First-principles data

Q: What does SevenNet-l3i5 (machine-learned potential) give for NbVC2 (space group Pmmn) (2/2 SL)?
A: The shear modulus (Hill average) is 138.8 GPa, the Young's modulus (Hill average) is 360.9 GPa, the Poisson's ratio (Hill average) is 0.300, the longitudinal speed of sound in a polycrystal is 8.486 km/s, the transverse speed of sound in a polycrystal is 4.536 km/s and the elastic Debye temperature is 692.6 K.

Q: What does PET-OMat-S (machine-learned potential) give for LiYbAg2SbP (space group P-3m1) (2 + 2 superlattice)?
A: The shear modulus (Hill average) is 25.24 GPa, the Young's modulus (Hill average) is 67.77 GPa, the elastic constant C11 is 131.2 GPa, the elastic constant C12 is 53.94 GPa, the elastic constant C13 is 44.50 GPa and the elastic constant C33 is 103.5 GPa.

Task: estimate the MEAM (force field) result for FeCo2Ni2 (space group P4/n) (2/2 SL).
Answer: shear modulus (Hill average) 84.02 GPa, Young's modulus (Hill average) 221.1 GPa, Poisson's ratio (Hill average) 0.316, longitudinal speed of sound in a polycrystal 6.011 km/s, transverse speed of sound in a polycrystal 3.120 km/s and elastic Debye temperature 464.7 K

Task: estimate the MACE-MPA-0 (machine-learned potential) result for Pt3PdCoNiGe6 (space group Pm).
Answer: shear modulus (Hill average) 36.66 GPa, Young's modulus (Hill average) 101.0 GPa, highest zone-centre vibration of the computed cell 216.7 cm⁻¹, Poisson's ratio (Hill average) 0.377, longitudinal speed of sound in a polycrystal 4.056 km/s and transverse speed of sound in a polycrystal 1.801 km/s